{"compound": "Ge2Pd3RuSi2", "space_group": "P4mm", "system": "+1.5% biaxial strain in the (001) plane, other dimensions held", "method": "PBEsol", "avg. NN distance rNN [Å]": 2.496, "distance from palladium to the closest atom in its first coordination shell [Å]": 2.476, "longest Pd–X distance (X = first-shell neighbor) [Å]": 2.988}
{"compound": "CoCuGe2Sr", "space_group": "I-4m2", "system": "on the lattice of SrPdCuGe2", "method": "r2SCAN", "avg. NN distance rNN [Å]": 2.650, "⟨d⟩ from the Co site to its 4 NNs [Å]": 2.475}
{"compound": "Sc2Ge2O7", "space_group": "Fd-3m", "system": "on the lattice of Sc2Ti2O7", "method": "r2SCAN", "avg. NN distance rNN [Å]": 1.968, "⟨d⟩ from the Ge site to its 6 NNs [Å]": 1.909}
{"compound": "InS", "space_group": "Pnnm", "system": "+1.12% shear strain between [010] and [100]", "method": "r2SCAN", "avg. NN distance rNN [Å]": 2.525, "distance from sulfur to the closest atom in its first coordination shell [Å]": 2.523, "longest S–X distance (X = first-shell neighbor) [Å]": 2.561}
{"compound": "NaAu3ZrTe4", "space_group": "P-42m", "system": "-3.6% biaxial strain in the (100) plane, other dimensions held", "method": "HSE06", "avg. NN distance rNN [Å]": 2.739, "distance from zirconium to the closest atom in its first coordination shell [Å]": 2.785, "longest Zr–X distance (X = first-shell neighbor) [Å]": 3.120}
{"compound": "As2Na5Rb", "space_group": "Immm", "system": "+1% biaxial strain in the (010) plane, other dimensions held", "method": "HSE06", "avg. NN distance rNN [Å]": 3.029, "distance from rubidium to the closest atom in its first coordination shell [Å]": 3.826, "longest Rb–X distance (X = first-shell neighbor) [Å]": 3.887}
{"compound": "Al2CoPt2", "space_group": "I4/mmm", "system": "on the lattice of Ru2CoAl2", "method": "r2SCAN", "avg. NN distance rNN [Å]": 2.509, "⟨d⟩ from the Pt site to its 14 NNs [Å]": 2.763}
{"compound": "HfZrVS6", "space_group": "P3m1", "system": "+4.5% shear strain between [11-20] and [1-100]", "method": "rev-vdW-DF2", "avg. NN distance rNN [Å]": 2.452, "longest S–X distance (X = first-shell neighbor) [Å]": 2.621}
{"compound": "Hf2InSc4Tl", "space_group": "P4/mmm", "system": "+1.5% biaxial strain in the (001) plane, other dimensions held", "method": "r2SCAN", "avg. NN distance rNN [Å]": 3.155, "distance from hafnium to the closest atom in its first coordination shell [Å]": 3.184, "longest Hf–X distance (X = first-shell neighbor) [Å]": 3.357}
{"compound": "PbS", "space_group": "Amm2", "system": "+1.5% biaxial strain in the (001) plane, other dimensions held", "method": "HSE06", "avg. NN distance rNN [Å]": 2.742, "distance from lead to the closest atom in its first coordination shell [Å]": 2.737, "longest Pb–X distance (X = first-shell neighbor) [Å]": 3.273}
{"compound": "BrCl3GaNa", "space_group": "P1", "system": "on the lattice of AgGaCl3Br", "method": "PBEsol", "avg. NN distance rNN [Å]": 2.287, "⟨d⟩ from the Na site to its 4 NNs [Å]": 2.704}
{"compound": "CaGa2P4Sr2", "space_group": "P1", "system": "+1.5% uniaxial strain along [100], other dimensions held", "method": "r2SCAN", "avg. NN distance rNN [Å]": 2.584, "distance from gallium to the closest atom in its first coordination shell [Å]": 2.374, "longest Ga–X distance (X = first-shell neighbor) [Å]": 2.458}
{"compound": "B4MoTi3", "space_group": "R-3m", "system": "on the lattice of Ti3CrB4", "method": "r2SCAN", "avg. NN distance rNN [Å]": 2.206, "⟨d⟩ from the Mo site to its 6 NNs [Å]": 2.197}
{"compound": "O4SnW", "space_group": "Pnna", "system": "+4.5% shear strain between [001] and [100]", "method": "HSE06", "avg. NN distance rNN [Å]": 1.888, "distance from tin to the closest atom in its first coordination shell [Å]": 2.186, "longest Sn–X distance (X = first-shell neighbor) [Å]": 2.395}
{"compound": "Cd3SeTe2", "space_group": "P-3m1", "system": "on the lattice of Sn3SeTe2", "method": "r2SCAN", "avg. NN distance rNN [Å]": 3.101, "⟨d⟩ from the Cd site to its 6 NNs [Å]": 3.128}
{"compound": "F5MgSb", "space_group": "Immm", "method": "PBEsol", "remark": "doubtful", "avg. NN distance rNN [Å]": 1.995}
{"compound": "C4H10Se", "space_group": "P1", "system": "on the lattice of C4H10S", "method": "rVV10", "avg. NN distance rNN [Å]": 1.151, "average first-shell bond length around the Se site [Å]": 1.487}
{"compound": "SnSeTe", "space_group": "P1", "system": "on the lattice of GeSeTe", "method": "r2SCAN+D3(BJ)", "avg. NN distance rNN [Å]": 2.597, "⟨d⟩ from the Sn site to its 4 NNs [Å]": 2.642}
{"compound": "Sc4CoCu2Ga", "space_group": "R-3m", "system": "+2.4% biaxial strain in the (10-10) plane, other dimensions held", "method": "r2SCAN", "avg. NN distance rNN [Å]": 2.755, "distance from gallium to the closest atom in its first coordination shell [Å]": 2.871, "longest Ga–X distance (X = first-shell neighbor) [Å]": 3.283}
{"compound": "Ba2Ge4NiPtRu2", "space_group": "P-4m2", "system": "+2.25% biaxial strain in the (001) plane, other dimensions held", "method": "r2SCAN", "avg. NN distance rNN [Å]": 2.659, "distance from platinum to the closest atom in its first coordination shell [Å]": 2.470, "longest Pt–X distance (X = first-shell neighbor) [Å]": 2.470}
{"compound": "Te8W5", "space_group": "C2/m", "system": "+1.5% uniaxial strain along [001], other dimensions held", "method": "r2SCAN", "avg. NN distance rNN [Å]": 2.691, "distance from tungsten to the closest atom in its first coordination shell [Å]": 2.651, "longest W–X distance (X = first-shell neighbor) [Å]": 3.032}
{"compound": "MgPb3Se6Sn2", "space_group": "P3m1", "system": "+2% uniaxial strain along [11-20], other dimensions held", "method": "r2SCAN", "avg. NN distance rNN [Å]": 2.975, "distance from selenium to the closest atom in its first coordination shell [Å]": 2.809, "longest Se–X distance (X = first-shell neighbor) [Å]": 3.121}
{"compound": "V6O", "space_group": "P-31m", "system": "on the lattice of Ti6O", "method": "r2SCAN", "avg. NN distance rNN [Å]": 2.040, "average first-shell bond length around the V site [Å]": 2.040}
{"compound": "Ag2Sc2Te3Se", "space_group": "Pc", "system": "on the lattice of Ag2In2Te3Se", "method": "HSE06", "avg. NN distance rNN [Å]": 2.691, "⟨d⟩ from the Sc site to its 4 NNs [Å]": 2.739}
{"compound": "CoMgGe", "space_group": "P4/nmm", "system": "on the lattice of CoGaGe", "method": "PBEsol", "avg. NN distance rNN [Å]": 2.386, "⟨d⟩ from the Mg site to its 10 NNs [Å]": 2.706}
{"compound": "γ-O5Ti3", "space_group": "C2/c", "system": "-3.6% uniaxial strain along [100], other dimensions held", "method": "r2SCAN", "avg. NN distance rNN [Å]": 1.929, "distance from titanium to the closest atom in its first coordination shell [Å]": 1.868, "longest Ti–X distance (X = first-shell neighbor) [Å]": 2.136}
{"compound": "In3S4", "space_group": "Cmmm", "system": "on the lattice of Sc3S4", "method": "r2SCAN", "avg. NN distance rNN [Å]": 2.582, "⟨d⟩ from the In site to its 6 NNs [Å]": 2.598}
{"compound": "Al2Ba2OP2", "space_group": "I4/mmm", "system": "on the lattice of Ba2Sc2P2O", "method": "r2SCAN", "avg. NN distance rNN [Å]": 2.500, "⟨d⟩ from the Al site to its 2 NNs [Å]": 2.120}
{"compound": "Ag2AlS2ScTe2", "space_group": "C2", "system": "on the lattice of Ag2AlGaS2Te2", "method": "HSE06", "avg. NN distance rNN [Å]": 2.433, "⟨d⟩ from the Sc site to its 4 NNs [Å]": 2.586}
{"compound": "Sc2CoAl4Ge2", "space_group": "I4/mmm", "system": "-3.6% biaxial strain in the (100) plane, other dimensions held", "method": "r2SCAN", "avg. NN distance rNN [Å]": 2.469, "distance from germanium to the closest atom in its first coordination shell [Å]": 2.640, "longest Ge–X distance (X = first-shell neighbor) [Å]": 2.801}
{"compound": "Ag5NiSn2", "space_group": "R3m", "system": "on the lattice of Cu5NiSn2", "method": "r2SCAN", "avg. NN distance rNN [Å]": 2.555, "average first-shell bond length around the Ag site [Å]": 2.736}
{"compound": "Ga2ScSe6Y3", "space_group": "Cm", "system": "+1.6% biaxial strain in the (100) plane, other dimensions held", "method": "r2SCAN", "avg. NN distance rNN [Å]": 2.837, "distance from gallium to the closest atom in its first coordination shell [Å]": 2.927, "longest Ga–X distance (X = first-shell neighbor) [Å]": 3.451}